RbSrCO3F (space group P-6m2), (11-20) surface, 13.2 Å film | HSE06 | ionization potential 6.55 eV
orthorhombic PdS2 (space group Pbca), Au substituting for Pd (Au_{Pd}), 1 of 8 replaced | LDA (remark: doubtful: it includes the strain energy of another functional's geometry) | substitution energy E_sub 1.47 eV
WN (space group P63mc), (10-10) surface, 9.9 Å film | LDA | work function φ 5.09 eV; vs lab value: WN (phase not stated): work function 5 eV (capacitor top electrode material)
tetragonal HINaRb (space group P4mm), (1 1 0) face, 9.2 Å thick layer | GGA-PBE | electron affinity (EA) 1.47 eV
CoNiSbI (space group P3m1), (11-20) surface, 3.9 Å film | GGA-PBE | work function φ 4.11 eV
Pt2GeSi (space group Pmn21), (100) surface, 7.3 Å film | GGA-PBE | work function φ 4.70 eV
O2Zr, film with its surfaces parallel to the (100) planes, t ≈ 9 Å, outermost Zr atoms replaced with Hf | WC | electron affinity (EA) 2.00 eV
cubic Co3Fe (space group Pm-3m), (1 1 1) face, 4.0 Å thick layer | LDA | net spin moment 1.88 μB per atom
FeAu7 (space group I4/mmm), V substituting for Fe, 1 in 4 | PET-OMat-S (machine-learned potential) (remark: doubtful) | substitution energy E_sub -0.31 eV
ZrTi2N3 (space group C2/m), (100) surface, 6.5 Å film | r²SCAN | work function φ 2.31 eV
Zr2Pt3S3Se7 (space group P3m1) | r2SCAN+rVV10 (remark: doubtful: it includes the strain energy of another functional's geometry) | formation enthalpy -0.93 eV per atom
rock-salt CsCl (space group Fm-3m), (001) surface, 10.3 Å film | r2SCAN+D3(BJ) | ionization potential 6.10 eV; vs lab value: CsCl (Pm-3m): ionisation energy 7.71 eV (photoelectric threshold)